First-principles data

* bare Pt(111), one impact of a neutral 6.8 eV Xe atom, incident at 45° from the normal, on a line that passes 1.09 Å from Pt at the top and 1.00 Å from Pt at the top, slab at 0 K: r2SCAN molecular dynamics (remark: one trajectory, not a mean) maximum penetration depth of Xe below the topmost surface atom (negative if above it) -1.92 Å, r_min(projectile–Pt) over the trajectory 2.14 Å, maximum E_recoil over all Pt atoms of the slab 1.89 eV